## Ge4H, ultrathin sheet
PBE+D3(BJ) results
E_vac − E_VBM: 4.45 eV